bare silicon (001) surface with a 2×1 reconstruction, gain peak (mostly the As-H stretch of AsH2 bonded to Si) in the infrared difference spectrum (after less before, reacting groups only, field normal to the surface, 20 cm-1 line width) of the step AsH3(g) → AsH2* + H* (at the two atoms of one dimer (bare Si and bare Ge)), 2.4 nm² cell
functional: r²SCAN+rVV10
remark: not checked against measurements; this method's intensities are noisy on Si and Ge, and weak ones by twofold or more; the product may have lower forms
increase in IIR per cell, reported as one line of the same peak amplitude: 3.8 km/mol

a-SiO2 terminated by OH at an areal density of 4.1 nm⁻², gain peak (mostly the antisymmetric Si-O stretch of O bonded to two Si) in the infrared difference spectrum (after less before, reacting groups only, field normal to the surface, 20 cm-1 line width) of the step O-SiHCl2* + H2O → O-SiHCl(OH)* + HCl (earlier: SiHCl3 binds at O-H and loses Cl as HCl), 1.5 nm² cell
functional: r²SCAN+rVV10
remark: not checked against measurements; one small patch, and a learned potential made the glass; the product may have lower forms
increase in IIR per cell, reported as one line of the same peak amplitude: 230 km/mol

hydroxyl-covered monoclinic HfO2(001) with 7.6 bridged OH groups per nm², gain peak (mostly the antisymmetric deformation of CH3 bonded to Si) in the infrared difference spectrum (after less before, reacting groups only, field normal to the surface, 20 cm-1 line width) of the step O-H* + SiMe3(NMe2) → O-SiMe3* + HNMe2, 1.1 nm² cell
functional: r²SCAN+rVV10
remark: not checked against measurements; the product may have lower forms
increase in IIR per cell, reported as one line of the same peak amplitude: 6.1 km/mol